Simulation summary

1. C1 Ge5 Si3 Sn3 (No. 8), neutral Sn-on-Si antisite (Sn(Si)) (site 1 of 3), relative to the pure elements, supercell of 36 atoms: PET-OMat-S (machine-learned potential) E_form 0.38 eV